First-principles data

VSnPt<sub>2</sub>Se<sub>8</sub> (space group P2/m) | HSE | largest spin moment on one atom 1.881 μB
Sc<sub>3</sub>In<sub>2</sub>Al<sub>3</sub>N<sub>8</sub> (space group P3m1) | PET-OMat-S+D3(BJ) (machine-learned potential) | shear modulus (Hill average) 60.49 GPa | Young's modulus (Hill average) 160.6 GPa | elastic constant C11 246.4 GPa | elastic constant C12 111.9 GPa | elastic constant C13 112.1 GPa | elastic constant C33 232.8 GPa
Ti<sub>4</sub>VC<sub>2</sub>N<sub>3</sub> (space group R3m), As<sub>N</sub> (site 3 of 3), substituted fraction x = 1/12 | SOGGA11 | density of states within about 0.4 eV of the Fermi level 0.387 states/eV per atom
Ir<sub>2</sub>PtNiAl<sub>4</sub> (space group P4mm), Ru<sub>Ir</sub> (8-fold site), substituted fraction x = 1/8 | GGA-PBEsol | substitution energy 0.13 eV
Cu<sub>2</sub>GeS<sub>3</sub> (space group Imm2), Zn<sub>Ge</sub>, substituted fraction x = 1/5 | HSE | density of states within about 0.4 eV of the Fermi level 0.184 states/eV per atom
LaCoNiGa<sub>5</sub> (space group Imm2) | r²SCAN | transverse speed of sound in a polycrystal 2.698 km/s | elastic Debye temperature 348.8 K
FeBi<sub>2</sub>F<sub>8</sub> (space group C2/m), (010) slab, 7.3-Å-thick slab | HISS | largest spin moment on one atom 3.587 μB
InGaAl3Sb5 (space group R3m), (11-20) surface, 8.8 Å film | LDA | ionization energy 4.96 eV
Sr<sub>2</sub>PtNiO<sub>6</sub> (space group R-3), (11-20) slab, 8.3-Å-thick slab | HSE | ionization energy 6.48 eV
ScMnFeCoC (space group Pmmm) | GGA-PBEsol | volume 11.0 Å³/atom
InGa5P6 (space group R3), neutral P interstitial, 24-atom cell, from the pure elements | SCAN (remark: doubtful: it includes the strain energy of another functional's geometry) | formation energy 3.28 eV
Cd<sub>2</sub>HgZn<sub>2</sub>S<sub>5</sub> (space group Cm), (010) slab, 6.0-Å-thick slab | HSE | mean distance to the nearest neighbour 2.375 Å | distance between the film's outermost nuclei 4.419 Å | shortest distance between two atoms 2.265 Å